First-principles data

gaseous NBr2⁺, singlet, cation of: nitrogen dibromide; ωB97X-D3(BJ); center-to-ligand N-Br separation 1.747 angstrom; bond angle ∠(Br–N–Br) 118 degrees